We ran HSE on molybdenum on the cobalt site in delafossite PtCoO₂ (1/7 substitution) (remark: doubtful: it includes the strain energy of another functional's geometry) and found that its ΔE_sub is 0.79 eV.
When arsenic on the platinum site in CaF2-type PtAl₂ (1/16 substitution) is calculated with SG4 (remark: doubtful), the ΔE_sub is 1.30 eV.
When gallium on the cadmium site (site 3 of 6) in Cd₆ZnSTe₆ (P1) (1/12 substitution) is calculated with GGA-PBEsol, the ΔE_sub is 0.88 eV.
When In substituting for Ca in orthorhombic CaTiO3 (Pnma) (1 in 8) is calculated with r²SCAN, the ΔE_sub is 5.04 eV.
We ran PET-OMat-S (machine-learned potential) on phosphorus on the germanium site (site 6 of 6) in SnSi₆CGe₆ (Cm) (1/18 substitution) and found that its ΔE_sub is -0.44 eV.
We ran optB88-vdW on W substituting for Mo (site 3 of 3) in Mo3Rh5 (Amm2) (1 in 12) (remark: doubtful: it includes the strain energy of another functional's geometry) and found that its ΔE_sub is -0.01 eV.
We ran MS1 on nickel on the platinum site in Ta₄Pt (I4/m) (1/5 substitution) (remark: doubtful: it includes the strain energy of another functional's geometry) and found that its ΔE_sub is 1.64 eV.
We ran MS-PBEl on Sn substituting for In (site 1 of 2) in In2Al4N3P3 (P1) (1 in 4) (remark: doubtful: it includes the strain energy of another functional's geometry) and found that its ΔE_sub is 0.46 eV.